Simulation summary

| Compound | Symmetry | System | Theory | Remark | Formation energy [eV] |
|---|---|---|---|---|---|
| famatinite-type In₀.₂₅Ga₀.₇₅N | - | neutral F interstitial, 32-atom cell, from the pure elements | HSE06 hybrid DFT | doubtful: it includes the strain energy of another functional's geometry | 1.66 |
| PtAu₁₅ | P6̄m2, #187 | neutral Au vacancy (site 3 of 5), 32-atom cell, Au-rich | HSE06 hybrid DFT | doubtful: it includes the strain energy of another functional's geometry | 0.70 |
| Co₂PtNi₂Al₅ | P4mm, #99 | neutral Al vacancy (next to 8 Co), 40-atom cell, from the pure elements | mBEEF | doubtful: it includes the strain energy of another functional's geometry | 3.55 |
| Sr4AuZn3 | Pmm2 | neutral Xe interstitial, 32-atom cell, from the pure elements | r2SCAN meta-GGA | - | 2.99 |
| HgZnSeTe | P3m1 | neutral Te interstitial, 32-atom cell, from the pure elements | MACE-MPA-0+D3(BJ) (machine-learned potential) | - | 2.37 |
| SrMg₂Rh₂ | I4/mmm, #139 | neutral Rh vacancy, 25-atom cell, from the pure elements | optB88-vdW | doubtful: it includes the strain energy of another functional's geometry | 0.78 |
| Ti2MnRh2CuGa2 | P-4m2 | neutral Cu vacancy, 32-atom cell, from the pure elements | SevenNet-0 (machine-learned potential) | - | 0.02 |
| Sr₂Au₄Ga₃Al | P4̄m2, #115 | neutral Ga self-interstitial, 30-atom cell, from the pure elements | r2SCAN meta-GGA | - | 1.39 |
| CaMgCu | P4/nmm, #129 | neutral C interstitial, 48-atom cell, from the pure elements | optB88-vdW | doubtful: it includes the strain energy of another functional's geometry | 1.22 |
| calcium aluminum silicon nitride (CaAlSiN₃) | P2₁, #4 | neutral He interstitial, 36-atom cell, from the pure elements | r2SCAN meta-GGA | doubtful: the cell isn't fully relaxed | 1.57 |
| La₂Ir₃NiP₄ | P4̄m2, #115 | neutral P-on-Ni antisite, 40-atom cell, from the pure elements | r2SCAN meta-GGA | - | 0.36 |
| Hf₃ZrC₂S₂ | P3m1, #156 | neutral Hf vacancy (site 2 of 3), 32-atom cell, from the pure elements | DFT (PBEsol) | - | 4.62 |
| MgPd₂As | Pnma, #62 | neutral Mg-on-As antisite, 32-atom cell, from the pure elements | r2SCAN meta-GGA | - | 0.46 |
| In3Ga4AsSb6 | P1 | neutral As-on-Ga antisite (site 1 of 4), 28-atom cell, from the pure elements | PET-MAD-S 1.6 (machine-learned potential) | - | 1.54 |
| La₂Ir₄CuAs₃ | P4̄m2, #115 | neutral As self-interstitial, 30-atom cell, from the pure elements | SOGGA | doubtful: it includes the strain energy of another functional's geometry | 1.93 |
| Mg₅LaY₂ | I4/mmm, #139 | neutral Y vacancy, 40-atom cell, from the pure elements | optB88-vdW | doubtful: it includes the strain energy of another functional's geometry | 0.96 |